Crystal; Space group; Theory; Bulk modulus B0 [GPa]
rhombohedral ordered InGaSb0.5As0.5Bi; R3m, no. 160; PET-OMAD-S (machine-learned potential); 42
luzonite-type In0.25Ga0.75P; -; DFT (PBE); 71
cubic ordered Mg0.5Zn0.5Al2O4; F-43m, no. 216; MACE-MPA-0+D3(BJ) (machine-learned potential); 204
orthorhombic ordered Cd0.8Zn0.2S0.6Se0.4; Imm2, no. 44; PET-OMAD-S (machine-learned potential); 58
rhombohedral InGaO3; R3c, no. 161; DFT (r2SCAN); 186
Al2InP2As; Cm; MACE-MPA-0 (machine-learned potential); 82
orthorhombic Pb3C2Sn; C2221, no. 20; PET-OMat-S (machine-learned potential); 54
BiSbSTe2; R3m; PET-OMat-S+D3(BJ) (machine-learned potential); 39
trigonal Nb5SiC6; P31m, no. 157; MACE-MPA-0 (machine-learned potential); 228
rhombohedral ordered SnSe1.75S0.25; R3m, no. 160; PET-OMAD-S (machine-learned potential); 35
Li4PCl; R-3m; DFT (PBE); 23
In4TeSe2S; Pm; PET-OMat-S+D3(BJ) (machine-learned potential); 26
orthorhombic ordered Hf0.75Zr0.25N; Pmmm, no. 47; MACE-MPA-0 (machine-learned potential); 272
trigonal PtNiAl3; P3m1, no. 156; MACE-MPA-0 (machine-learned potential); 147
monoclinic ZrTaNbGa9; Cm, no. 8; PET-OMat-S (machine-learned potential); 114
monoclinic YSc5N6; C2/m, no. 12; PET-MAD-S 1.6 (machine-learned potential); 183